Computed values

[hybrid DFT (HSE06)] alpha-Al2O3 in R-3c, Mg on Al's site next to interstitial H, charge +2, spin 1, about C1 symmetry, nucleus: O with 3 Al at 1.88 to 2.00 Å, 2.72 Å from the atom with the most spin: oxygen-17 hyperfine interaction tensor eigenvalue closest to zero = 33.5 MHz, ¹⁷O A-tensor eigenvalue of intermediate magnitude = 34.2 MHz, principal component of A(¹⁷O) with the largest absolute value = -146 MHz, core-polarisation term of the isotropic ¹⁷O HFCC = 50.5 MHz